Calculated properties

When ordered BeGe$_{0.5}$Si$_{0.5}$P$_{2}$ in I$\bar{4}$ is calculated with DFT-r2SCAN, the E$_{f}$ is -0.4 eV per atom.

When TiVO$_{3}$ in R$\bar{3}$ is calculated with DFT-r2SCAN, the E$_{f}$ is -3.0 eV per atom.